the oxygen vacancy with an added nitrogen atom near the interface of orthorhombic HfO2(100) deposited on amorphous SiO2 (within orthorhombic-phase HfO2 at a distance of 0.7 Å from interface 1) was studied in r2SCAN (remark: one site in one model; a metastable level in HSE06; the defect moves or rebonds away from this site; a nearby site is lower; a lower state of another sort isn't counted; includes a wider rearrangement of the stack; its depth differs with its charge; the same calculation in HSE06 missed its lab check), where its trap level E_t(+5/+4) referenced to E_V of orthorhombic HfO2 equals 1.43 eV.